DFT results

We ran PET-OMat-S (machine-learned potential) on CoPt6Rh2Sc3 (C2/m) (-3.6% biaxial strain in the (001) plane) and found that its volume is 14.8 Å³/atom. We ran HSE12s on Cu2Rh5 (Immm) (+1.2% uniaxial strain along [001]) and found that its volume is 13.1 Å³/atom. When Mg2S4Ti (P-3m1) is calculated with DFT (PBEsol), the volume is 20.5 Å³/atom. When Br5ClGa2 (Pm) is calculated with PET-OMat-S+D3(BJ) (machine-learned potential), the volume is 32.8 Å³/atom. We ran DFT (PBEsol) on AsAuC2Ti4 (P-6m2) and found that its volume is 13.2 Å³/atom. We ran PET-OMat-S (machine-learned potential) on C2Co4MnRuSc2 (I4/mmm) and found that its volume is 11.6 Å³/atom. When SrAg2CuF8 (I-4) is calculated with r2SCAN meta-GGA, the volume is 13.2 Å³/atom. When Ag3Co3Mo2 (Amm2) (-1.5% uniaxial strain along [010]) is calculated with EAM (force field), the volume is 14.9 Å³/atom. We ran DFT (PBEsol) on AgBaGaMg (R3m) (+3.6% uniaxial strain along [0001]) and found that its volume is 28.1 Å³/atom. We ran HSE06 hybrid DFT on AlB2 (P6/mmm) (+1% uniaxial strain along [1-100]) and found that its volume is 8.5 Å³/atom. We ran r2SCAN meta-GGA on Mg4Pd3In (P4/mmm) (-1.2% uniaxial strain along [001]) and found that its volume is 17.0 Å³/atom. We ran r2SCAN meta-GGA on Ag2GeO3 (Imm2) and found that its volume is 14.2 Å³/atom.